Calculated properties

With DFT (r2SCAN), we obtain for Sr$_{4}$TaP (space group P$\bar{3}$m1, no. 164) (remark: the magnetic order is undecided) a site magnetic moment (max.) of 0.13 Bohr magnetons, a volume magnetization μ$_{0M}$ of 0.00 T and an abs((N_↑ − N_↓)/(N_↑ + N_↓)) at E$_{F}$ of 5 %.
With r²SCAN+U, we obtain for La$_{2}$Cu$_{2}$O$_{5}$ (space group P4$_{2}$/m, no. 84) a site magnetic moment (max.) of 0.60 Bohr magnetons, a volume magnetization μ$_{0M}$ of 0.00 T and an energy by which FM order is favored over the best competing order of -22 meV per magnetic atom.
Calculations on Mn$_{5}$PtAs$_{2}$ (space group P4/nmm, no. 129) with r²SCAN+rVV10 yield a site magnetic moment (max.) of 4.00 Bohr magnetons, a volume magnetization μ$_{0M}$ of 0.07 T, an abs((N_↑ − N_↓)/(N_↑ + N_↓)) at E$_{F}$ of 5 % and an energy by which FM order is favored over the best competing order of -169 meV per magnetic atom.
With DFT (r2SCAN), we obtain for FeCoAl$_{4}$ (space group I4$_{1}$/amd, no. 141) (remark: the magnetic order is undecided) a site magnetic moment (max.) of 0.97 Bohr magnetons, a volume magnetization μ$_{0M}$ of 0.15 T, an abs((N_↑ − N_↓)/(N_↑ + N_↓)) at E$_{F}$ of 88 % and an energy by which FM order is favored over the best competing order of 0.0 meV per magnetic atom.
Calculations on CaLa$_{3}$Mg$_{5}$ (space group P$\bar{6}$m2, no. 187) with DFT (r2SCAN) yield a site magnetic moment (max.) of 0.31 Bohr magnetons, a volume magnetization μ$_{0M}$ of 0.00 T, an abs((N_↑ − N_↓)/(N_↑ + N_↓)) at E$_{F}$ of 0.00 % and an energy by which FM order is favored over the best competing order of -13 meV per magnetic atom.
Calculations on FeInO3 (space group Pnma) with DFT (r2SCAN) yield a site magnetic moment (max.) of 3.82 Bohr magnetons, a volume magnetization μ$_{0M}$ of 0.00 T and an energy by which FM order is favored over the best competing order of -252 meV per magnetic atom.
With DFT (r2SCAN), we obtain for Zn$_{2}$Ru$_{2}$O$_{5}$ (space group P1, no. 1) (remark: the magnetic order is undecided) a site magnetic moment (max.) of 1.00 Bohr magnetons, a volume magnetization μ$_{0M}$ of 0.01 T and an abs((N_↑ − N_↓)/(N_↑ + N_↓)) at E$_{F}$ of 7 %.
Calculations on Mn$_{3}$Ti$_{5}$N$_{5}$ (space group P4/mmm, no. 123) with DFT (r2SCAN) yield a site magnetic moment (max.) of 3.75 Bohr magnetons, a volume magnetization μ$_{0M}$ of 0.00 T, an abs((N_↑ − N_↓)/(N_↑ + N_↓)) at E$_{F}$ of 0.00 % and an energy by which FM order is favored over the best competing order of -101 meV per magnetic atom.
With DFT (r2SCAN), we obtain for Ni3Ta7O19 (space group P63/m) (remark: the magnetic order is undecided) a site magnetic moment (max.) of 0.91 Bohr magnetons, a volume magnetization μ$_{0M}$ of 0.10 T and an energy by which FM order is favored over the best competing order of 0.0 meV per magnetic atom.
Calculations on MnIr3 (space group Pm-3m) with DFT (r2SCAN) yield a site magnetic moment (max.) of 3.41 Bohr magnetons, a volume magnetization μ$_{0M}$ of 0.00 T, an abs((N_↑ − N_↓)/(N_↑ + N_↓)) at E$_{F}$ of 0.00 % and an energy by which FM order is favored over the best competing order of -40 meV per magnetic atom.
Calculations on Au$_{2}$CmBr$_{5}$ (space group Fddd, no. 70) with r²SCAN+rVV10 yield a site magnetic moment (max.) of 6.74 Bohr magnetons, a volume magnetization μ$_{0M}$ of 0.00 T and an energy by which FM order is favored over the best competing order of -6 meV per magnetic atom.
With DFT (r2SCAN), we obtain for La$_{2}$MnIrN$_{4}$ (space group I4/mmm, no. 139) a site magnetic moment (max.) of 2.65 Bohr magnetons, a volume magnetization μ$_{0M}$ of 0.00 T, an abs((N_↑ − N_↓)/(N_↑ + N_↓)) at E$_{F}$ of 0.00 % and an energy by which FM order is favored over the best competing order of -18 meV per magnetic atom.
With DFT (r2SCAN), we obtain for Fe$_{8}$Co$_{2}$Al$_{9}$Si (space group P4/m, no. 83) a site magnetic moment (max.) of 2.01 Bohr magnetons, a volume magnetization μ$_{0M}$ of 0.00 T and an abs((N_↑ − N_↓)/(N_↑ + N_↓)) at E$_{F}$ of 0.00 %.
Calculations on Ni$_{2}$Fe$_{2}$O$_{3}$(TeO$_{3}$)$_{2}$ (space group P321, no. 150) with r²SCAN+U+rVV10 yield a site magnetic moment (max.) of 3.88 Bohr magnetons, a volume magnetization μ$_{0M}$ of 0.00 T and an energy by which FM order is favored over the best competing order of -127 meV per magnetic atom.
Calculations on V$_{3}$As$_{7}$ (space group P$\bar{3}$m1, no. 164) with r²SCAN+rVV10 yield a site magnetic moment (max.) of 1.84 Bohr magnetons, a volume magnetization μ$_{0M}$ of 0.00 T, an abs((N_↑ − N_↓)/(N_↑ + N_↓)) at E$_{F}$ of 0.00 % and an energy by which FM order is favored over the best competing order of -49.2 meV per magnetic atom.
Calculations on AlCoMgCu₄Cs₄F₂₄ (space group P2/m) with r²SCAN+U yield a site magnetic moment (max.) of 2.94 Bohr magnetons, a volume magnetization μ$_{0M}$ of 0.00 T and an energy by which FM order is favored over the best competing order of -66.1 meV per magnetic atom.
Calculations on Nb$_{2}$MnBe$_{2}$Al (space group Cmcm, no. 63) with DFT (PBEsol) yield a site magnetic moment (max.) of 1.06 Bohr magnetons, a volume magnetization μ$_{0M}$ of 0.00 T, an abs((N_↑ − N_↓)/(N_↑ + N_↓)) at E$_{F}$ of 0.00 % and an energy by which FM order is favored over the best competing order of -9 meV per magnetic atom.
Calculations on CuCoF3 (space group P-1) with r²SCAN+U (remark: the magnetic order is undecided) yield a site magnetic moment (max.) of 2.63 Bohr magnetons, a volume magnetization μ$_{0M}$ of 0.02 T, an abs((N_↑ − N_↓)/(N_↑ + N_↓)) at E$_{F}$ of 43 % and an energy by which FM order is favored over the best competing order of -14 meV per magnetic atom.
Calculations on BiVO$_{3}$ (space group P2$_{1}$/c, no. 14) with r²SCAN+U yield a site magnetic moment (max.) of 1.53 Bohr magnetons and an energy by which FM order is favored over the best competing order of -2 meV per magnetic atom.
Calculations on CuO (space group P42/m) with hybrid DFT (HSE06) yield a site magnetic moment (max.) of 0.72 Bohr magnetons, a volume magnetization μ$_{0M}$ of 0.00 T and an energy by which FM order is favored over the best competing order of -18 meV per magnetic atom. Experiment gives CuO (monoclinic, C2/c) an ordered moment of 0.6 μB (for Cu).
Calculations on Fe$_{2}$GaO$_{4}$ (space group P4$_{1}$22, no. 91) with hybrid DFT (HSE06) yield a site magnetic moment (max.) of 3.81 Bohr magnetons, a volume magnetization μ$_{0M}$ of 0.16 T and an energy by which FM order is favored over the best competing order of -126 meV per magnetic atom. In experiments on Fe2GaO4 (spinel, Fd-3m), the saturation moment per atom is 0.667 μB (slowly cooled).
Calculations on MnBi$_{2}$ (space group P$\bar{3}$m1, no. 164) with r²SCAN+rVV10 yield a site magnetic moment (max.) of 3.81 Bohr magnetons, a volume magnetization μ$_{0M}$ of 0.00 T, an abs((N_↑ − N_↓)/(N_↑ + N_↓)) at E$_{F}$ of 0.00 % and an energy by which FM order is favored over the best competing order of -122 meV per magnetic atom.
With DFT (r2SCAN), we obtain for CaNi5H7 (space group P63mc) (remark: the magnetic order is undecided) a site magnetic moment (max.) of 0.18 Bohr magnetons, a volume magnetization μ$_{0M}$ of 0.02 T, an abs((N_↑ − N_↓)/(N_↑ + N_↓)) at E$_{F}$ of 8 % and an energy by which FM order is favored over the best competing order of 1 meV per magnetic atom.
Calculations on Co$_{2}$Mn$_{3}$SiO$_{10}$(OH)$_{2}$ (space group P2/m, no. 10) with r²SCAN+rVV10 yield a site magnetic moment (max.) of 2.36 Bohr magnetons, a volume magnetization μ$_{0M}$ of 0.00 T and an energy by which FM order is favored over the best competing order of -48 meV per magnetic atom.
Calculations on BaTi8O16 (space group C2/c) with r²SCAN+U yield a site magnetic moment (max.) of 0.55 Bohr magnetons, a volume magnetization μ$_{0M}$ of 0.00 T and an energy by which FM order is favored over the best competing order of -7 meV per magnetic atom.
Calculations on La$_{2}$MnN$_{3}$ (space group Immm, no. 71) with DFT (r2SCAN) yield a site magnetic moment (max.) of 2.93 Bohr magnetons, a volume magnetization μ$_{0M}$ of 0.00 T and an energy by which FM order is favored over the best competing order of -160 meV per magnetic atom.
With DFT (r2SCAN), we obtain for Y$_{3}$MgSn$_{2}$ (space group P$\bar{3}$1m, no. 162) a site magnetic moment (max.) of 0.33 Bohr magnetons, a volume magnetization μ$_{0M}$ of 0.09 T, an abs((N_↑ − N_↓)/(N_↑ + N_↓)) at E$_{F}$ of 81 % and an energy by which FM order is favored over the best competing order of 8 meV per magnetic atom.
With DFT (r2SCAN), we obtain for V$_{4}$MnFe$_{2}$ (space group Cmmm, no. 65) a site magnetic moment (max.) of 2.56 Bohr magnetons, a volume magnetization μ$_{0M}$ of 0.19 T and an abs((N_↑ − N_↓)/(N_↑ + N_↓)) at E$_{F}$ of 13 %.
Calculations on Y$_{3}$Ni$_{6}$N (space group Immm, no. 71) with DFT (r2SCAN) (remark: the magnetic order is undecided) yield a site magnetic moment (max.) of 0.24 Bohr magnetons, a volume magnetization μ$_{0M}$ of 0.07 T, an abs((N_↑ − N_↓)/(N_↑ + N_↓)) at E$_{F}$ of 19 % and an energy by which FM order is favored over the best competing order of 0.0 meV per magnetic atom.
With DFT (r2SCAN), we obtain for Na$_{2}$NiCoO$_{4}$ (space group Imma, no. 74) (remark: the magnetic order is undecided) a site magnetic moment (max.) of 1.02 Bohr magnetons, a volume magnetization μ$_{0M}$ of 0.16 T and an energy by which FM order is favored over the best competing order of 4 meV per magnetic atom.
With r²SCAN+U, we obtain for Na$_{8}$ZnMn$_{2}$O$_{3}$F$_{8}$ (space group P3m1, no. 156) a site magnetic moment (max.) of 3.97 Bohr magnetons and an energy by which FM order is favored over the best competing order of -163 meV per magnetic atom.
Calculations on La$_{3}$Y$_{2}$Si$_{5}$ (space group C2/m, no. 12) with DFT (r2SCAN) (remark: the magnetic order is undecided) yield a site magnetic moment (max.) of 0.08 Bohr magnetons, a volume magnetization μ$_{0M}$ of 0.03 T and an abs((N_↑ − N_↓)/(N_↑ + N_↓)) at E$_{F}$ of 4 %.